First-principles data

## ring opening of adsorbed cyclo[C(C)CCHCHCH] to adsorbed CCHCHCHCC on the mixed Al/Sc-terminated Al3Sc(111) surface
harmonic transition-state theory on rev-vdW-DF2 results
remark: this method missed its lab check on barriers
log10 kf(200 °C) in s⁻¹: 6.3
log10 kf(300 °C) in s⁻¹: 7.7
log10 kf(400 °C) in s⁻¹: 8.6
log10 kr (s⁻¹) for the reverse reaction at 300 °C: 11.3

## coherent periodic TiO2/SiO2 multilayer in the anatase structure with (100)-oriented layers, 1 and 1 cation planes in turn, stress-free, space group P21/m, the ideal anatase cell's axes
r2SCAN+rVV10 results
remark: this method missed its lab check
soft phonon frequency for polarization along a: 426 cm⁻¹
frequency of the b-polarised soft phonon: 423 cm⁻¹
soft-mode frequency (E ∥ c): 502 cm⁻¹
a-axis soft-mode contribution normalized to the a-axis ionic dielectric constant: 0.55
soft-mode fraction of the ionic dielectric constant along b: 0.23
c-axis soft-mode contribution normalized to the c-axis ionic dielectric constant: 0.73

## Si–O bond-breaking reaction in H3PO4-assisted aqueous hydrolysis of a low-k organosilicate, modeled by the Si(CH3)2(OH)-OSiH3 cluster, microsolvated by 3 extra waters, 1 mol/L etchant, associative route
ωB97M-V/SMD//B3LYP-D4 results
remark: this method missed its lab check
Gibbs energy of activation at 25 °C taken as the largest increase from the reactants or any preceding minimum: 99.7 kJ/mol
log₁₀(k_TST/s⁻¹) per bond (25 °C, [etchant] = 1 M): -4.7
decimal logarithm of the second-order Eyring rate coefficient per bond in dm³ mol⁻¹ s⁻¹ at 25 °C and infinite dilution: -4.7

## gaseous TeCl(hmds), hmds: bis(trimethylsilyl)amido
PBE0-D3(BJ) results
magnitude of the dipole moment: 2.39 D
energy of the highest-lying occupied molecular orbital: -6.04 eV
calculated E_gap (HOMO-LUMO): 4.08 eV
zero-point correction: 604.1 kJ/mol
S° at T = 298 K: 591 J/(mol K)
harmonic IR peak position of the most intense band: 917 cm⁻¹

## gallium zinc oxide (amorphous, 1 Ga per 5 Zn), O atom (bonded to 1 Ga and 2 Zn; 3.62 Å from the defect) at an O vacancy holding two H (charge +2; as one H on metal and a hydroxyl; the missing O was bonded to 2 Ga and 1 Zn; nearest metals Ga at 1.4 Å, Zn at 1.9 Å, Ga at 2.3 Å, Zn at 3.6 Å and Zn at 3.6 Å)
HSE06 on r2SCAN geometries results
remark: such values missed their lab check; a learned potential made the glass; includes a lasting rearrangement of the glass
nuclear quadrupole coupling constant C_Q of ¹⁷O: 4.73 MHz

## the gas-phase dissociative ionization e⁻ + WO2Cl → WOCl + O⁺ + 2 e⁻
ωB97M-V//ωB97X-D3(BJ) results
remark: not checked against measurements
0 K thermochemical limit for the reaction: 20.77 eV

## NH2-terminated AlN(0001) with NH3 replacing NH2 on one in four of the top Al atoms, F atom (bonded to Al of the surface; accepting an H bond from F, accepting 2 H bonds from N) of reacted F2 (split into HF (with H from the slab, with no bond to the surface) and F (on Al)), adsorption density 1.00 nm⁻²
r2SCAN ΔSCF on r2SCAN+rVV10 geometries results
remark: its lab check passed, but had no case like this; the slab has an unscreened polarization field; the slab's own field lowers the top's lines by roughly 0.55 eV against the substrate's; other products may be lower
F 1s binding energy (referenced to the vacuum level of the adsorbate-free surface, calibrated to one measured line): 689.65 eV

## bare amorphous HfO2, etch step *HfF + HF(g) → *HfF-F + H (on 1 O) (HF splitting its H-F bond; once the site has reacted with 1 HF), 1.19 nm² cell
transition-state theory on RPBE//r2SCAN+rVV10 results
remark: not checked against measurements; one patch of a glass that a learned potential made
log10 of the reaction rate per free site (s⁻¹) from the gas at 1 Torr and 25 °C: -4.5
log10 of the reaction rate per free site (s⁻¹) from the gas at 1 Torr and 250 °C: -1.5
log10 of the reaction rate per free site (s⁻¹) from the gas at 1 Torr and 600 °C: 0.1
log10 of the rate constant (s⁻¹) from the adsorbed state at 25 °C: 3.1

## reaction TiCp(NH)* → Ti(NH)* + (Cp)* on N/Ti-terminated TiN(100)
rev-vdW-DF2 results
remark: this method puts whole depositions too far uphill
reaction energy with each species adsorbed separately: 1.91 eV

## gas-phase dissociative electron attachment e⁻ + FeCpCl(CO)2 → FeCp(CO)2⁻ + Cl
PBE0-D3(BJ)//ωB97X-D3(BJ) results
remark: not checked against measurements; the double hybrid and the other functionals disagree
0 K thermochemical limit for the reaction: 1.75 eV

## (111) facet of MgO, hydroxylated to 13.1 bridging OH per nm², surface O atom (bonded to H, and to Si of the adsorbate; donating an H bond to O; 0.8 Å above the adsorbate-free surface's top heavy atom) beside intact adsorbed SiCl4, adsorption density 1.09 nm⁻²
r2SCAN on r2SCAN+rVV10 geometries results
remark: a bond of the surface opens
ground-state Bader charge of O: -1.53 e
Bader charge on O in the core-hole state, including the charge of the hole: -0.94 e

## unsupported (112) nanosheet comprising 8 cationic layers of t-Hf0.5Zr0.5O2 (P42/nmc), orientation given in the axes of a 3.6 × 3.6 × 5.2 Å cell, Hf planes alternating with Zr planes, 1 HF per surface, in-plane cell area 37 Å²
one-shot HSE06 on r2SCAN+rVV10 orbitals and geometries results
remark: not checked against measurements; it may have no barrier to the lower form; rough, as the bare film leaves this phase; only metastable
ΔE_ads per HF vs. the bare slab (exothermic if negative): -2.397 eV